Calculated properties

Within DFT (r2SCAN), the point defect C_N (site 5 of 5) in trigonal In₄Al₂N₅P in #156 (1 in 15) is found to have a lattice constant a of 3.505 Å, a lattice constant c of 17.36 Å, a mean distance from the doped site to its nearest neighbour of 1.899 Å and a change in volume per atom of 0.199 %. B substituting for C (site 2 of 4) in NaC4N3 in P-1 (6.25% B) was studied in DFT (r2SCAN), where its lattice constant a equals 3.652 Å, its lattice constant b equals 7.771 Å, its lattice constant c equals 9.335 Å, its mean distance from the doped site to its nearest neighbour equals 1.278 Å and its change in volume per atom equals 1.619 %. cubic NaIn₂GaF₆ in #225 was studied in DFT (r2SCAN), where its lattice constant a equals 8.396 Å. Within DFT (r2SCAN), the point defect Si_In (site 1 of 2) in rhombohedral CdIn₂SnO₆ in #146 (1 in 6) is found to have a lattice constant a of 5.430 Å, a lattice constant c of 14.71 Å, a mean distance from the doped site to its 6 nearest neighbours of 1.871 Å and a change in volume per atom of -2.530 %. Within DFT (r2SCAN), the point defect Cd_Pd in tetragonal PdTl₂ in #140 (1 in 8) is found to have a lattice constant a of 6.854 Å, a lattice constant c of 5.893 Å, a mean distance from the doped site to its 10 nearest neighbours of 3.020 Å and a change in volume per atom of 2.370 %. rhombohedral SnGe₉Si₆ in #160 was studied in DFT (r2SCAN), where its lattice constant a equals 3.988 Å and its lattice constant c equals 78.15 Å. tetragonal Fe₂PtNi in #139 was studied in DFT (PBEsol), where its lattice constant a equals 3.633 Å and its lattice constant c equals 7.347 Å. Within DFT (r2SCAN), orthorhombic ZrAgZn₂ in #63 is found to have a lattice constant a of 6.407 Å, a lattice constant b of 9.672 Å, a lattice constant c of 4.392 Å, a density of 8.050 g/cm³, a mean distance to the nearest neighbour of 2.730 Å and a mean distance from Ag to its 12 nearest neighbours of 2.891 Å. Within DFT (r2SCAN), the point defect C_N in orthorhombic Hf₃Zr₆N in #36 (1 in 4) is found to have a lattice constant a of 9.732 Å, a lattice constant b of 16.96 Å, a lattice constant c of 5.151 Å, a mean distance from the doped site to its 6 nearest neighbours of 2.261 Å and a change in volume per atom of 0.396 %. Within DFT (r2SCAN), tetragonal Zr₄NiSn in #124 is found to have a lattice constant a of 6.701 Å and a lattice constant c of 5.577 Å. hexagonal YInO₃ in #185 was studied in DFT (r2SCAN), where its lattice constant a equals 6.288 Å and its lattice constant c equals 12.27 Å. In the lab, it shows a = 6.26, c = 12.249 Å (hexagonal YMnO3 type). Within DFT (r2SCAN), D022 VNi₃ is found to have a lattice constant a of 3.492 Å, a lattice constant c of 7.138 Å, a density of 8.662 g/cm³, a mean distance to the nearest neighbour of 2.469 Å and a mean distance from Ni to its 12 nearest neighbours of 2.487 Å. Experiment gives it a = 3.54, c = 7.22 Å (D0_22). The point defect Ag_Si (site 1 of 2) in 4H-SiC (1 in 16) was studied in DFT (r2SCAN), where its lattice constant a equals 3.096 Å, its lattice constant c equals 10.21 Å, its mean distance from the doped site to its 4 nearest neighbours equals 2.136 Å and its change in volume per atom equals 2.604 %. tetragonal Pt₂Ag₃ in #139 was studied in DFT (r2SCAN), where its lattice constant a equals 2.799 Å, its lattice constant c equals 20.83 Å, its density equals 14.53 g/cm³, its mean distance to the nearest neighbour equals 2.799 Å and its shortest distance between two atoms equals 2.799 Å. Ga3Al5P2As6 in R3m was studied in DFT (r2SCAN), where its lattice constant a equals 3.976 Å and its lattice constant c equals 77.92 Å. The point defect Cd_Mg in orthorhombic MgPt₃ in #65 (1 in 8) was studied in DFT (r2SCAN), where its lattice constant a equals 5.637 Å, its lattice constant b equals 7.650 Å, its lattice constant c equals 2.847 Å, its mean distance from the doped site to its 12 nearest neighbours equals 2.818 Å and its change in volume per atom equals 0.602 %. Within DFT (r2SCAN), cubic MgInCl₃ in #221 is found to have a lattice constant a of 4.973 Å. A sheet of InS was studied in DFT (r2SCAN), where its lattice constant a equals 3.888 Å and its height between the outermost atoms equals 5.131 Å. Within DFT (r2SCAN), the point defect Sn_Al (next to 3 Ag and 9 Al) in rhombohedral AgAl in #166 (1 in 16) is found to have a lattice constant a of 2.955 Å, a lattice constant c of 53.38 Å, a mean distance from the doped site to its 12 nearest neighbours of 2.915 Å and a change in volume per atom of 1.911 %. The point defect Zn_In (site 4 of 4) in trigonal In₄Au₃SnBi in #156 (1 in 16) was studied in DFT (r2SCAN), where its lattice constant a equals 4.642 Å, its lattice constant c equals 11.87 Å, its mean distance from the doped site to its 10 nearest neighbours equals 3.171 Å and its change in volume per atom equals -0.980 %. The point defect Sr_Ba in monoclinic Ba₂CaAl₂P₄ in #12 (8.33% Sr) was studied in hybrid DFT (HSE06), where its lattice constant a equals 15.62 Å, its lattice constant b equals 4.016 Å, its lattice constant c equals 7.577 Å, its mean distance from the doped site to its 14 nearest neighbours equals 3.571 Å and its change in volume per atom equals -0.512 %. Within DFT (PBEsol), orthorhombic RuFeSi in #63 is found to have a lattice constant a of 3.802 Å, a lattice constant b of 8.146 Å, a lattice constant c of 4.648 Å, a density of 8.535 g/cm³, a mean distance to the nearest neighbour of 2.387 Å and a shortest distance between two atoms of 2.324 Å. The point defect S_As in orthorhombic InAlPAs in #24 (1 in 10) was studied in DFT (r2SCAN), where its lattice constant a equals 5.789 Å, its lattice constant b equals 5.792 Å, its lattice constant c equals 11.50 Å, its mean distance from the doped site to its 4 nearest neighbours equals 2.550 Å and its change in volume per atom equals -0.151 %. Within r2SCAN+D3(BJ), monoclinic V₂Pt₂S₃Se₅ in #8 is found to have a lattice constant a of 23.73 Å, a lattice constant b of 3.544 Å and a lattice constant c of 5.859 Å. The point defect W_Sc in NiAs-type ScTe in #194 (1 in 24) was studied in DFT (r2SCAN), where its lattice constant a equals 4.129 Å, its lattice constant c equals 6.882 Å, its mean distance from the doped site to its 6 nearest neighbours equals 2.853 Å and its change in volume per atom equals -1.183 %. rhombohedral Pt₃Cu₄ in #146 was studied in DFT (r2SCAN), where its lattice constant a equals 7.018 Å and its lattice constant c equals 6.563 Å. Mg3Ge2 in P43212 was studied in DFT (r2SCAN), where its lattice constant a equals 5.307 Å, its lattice constant c equals 13.95 Å, its density equals 3.690 g/cm³, its mean distance to the nearest neighbour equals 2.706 Å and its shortest distance between two atoms equals 2.604 Å. Within DFT (r2SCAN), the point defect Cd_Au (site 5 of 6) in triclinic LaAu₁₀Ag₂ in #2 (1 in 20) is found to have a lattice constant a of 5.537 Å, a lattice constant b of 7.273 Å, a lattice constant c of 7.313 Å, a mean distance from the doped site to its 14 nearest neighbours of 3.146 Å and a change in volume per atom of 0.544 %. LaSnO in P4/nmm was studied in DFT (r2SCAN), where its lattice constant a equals 4.088 Å, its lattice constant c equals 8.419 Å, its density equals 6.457 g/cm³, its mean distance to the nearest neighbour equals 2.625 Å and its shortest distance between two atoms equals 2.374 Å. Within DFT (r2SCAN), the point defect Zr_Ta (next to 3 Ge, 5 Si, 2 Ta and 2 Ti) in monoclinic Ta₂Ti₆Si₅Ge₃ in #6 (1 in 4) is found to have a lattice constant a of 8.767 Å, a lattice constant b of 3.647 Å, a lattice constant c of 8.714 Å, a mean distance from the doped site to its 12 nearest neighbours of 2.920 Å and a change in volume per atom of 1.136 %. Within DFT (r2SCAN), orthorhombic SrSnO₃ in #74 is found to have a lattice constant a of 5.727 Å, a lattice constant b of 8.065 Å, a lattice constant c of 5.774 Å, a density of 6.334 g/cm³, a mean distance to the nearest neighbour of 2.149 Å and a mean distance from Sn to its 6 nearest neighbours of 2.059 Å. As measured, SrSnO3 (perovskite, Pnma) has a density of 6.434 g/cm³ (from unit-cell volume). cubic ZrIrCoZn in #216 was studied in DFT (r2SCAN), where its lattice constant a equals 6.173 Å, its density equals 11.52 g/cm³, its mean distance to the nearest neighbour equals 2.673 Å and its shortest distance between two atoms equals 2.673 Å.